r²SCAN run on ZrTiAs [I4/mmm, No. 139], (103) face, terminated by half a layer of Ti, with As beneath finished: work function Φ = 4.0 eV
r2SCAN with HSE06 band edges run on chalcopyrite cadmium silicon diarsenide, native Si interstitial, in the growth that favours it most finished: ΔE_f(q = +4) with the Fermi energy at the VBM = 2.76 eV, ΔE_f(q = +3) with the Fermi energy at the VBM = 2.50 eV, ΔE_f(q = +2) with the Fermi energy at the VBM = 2.34 eV, ΔE_f(q = +1) with the Fermi energy at the VBM = 2.69 eV, ΔE_f(q = 0) with the Fermi energy at the VBM = 3.42 eV, ΔE_f(q = -1) with the Fermi energy at the VBM = 4.93 eV
r2SCAN+rVV10 run on GeSb₃ [R-3m, No. 166] finished: exfoliation energy (E_exf) = 44.5 meV Å⁻², exfoliation energy = 329 meV per atom, exfoliation energy from a more stable stacking = 45.5 meV Å⁻², density of states D(E_F) of the free-standing layer = 0.54 per eV per atom, work function of the layer = 4.58 eV
r2SCAN+rVV10 run on Cd₃TeS₂ [Fdd2, No. 43] finished: Cd–S nearest-neighbor distance = 2.53 Å, Cd–Te nearest-neighbor distance = 2.79 Å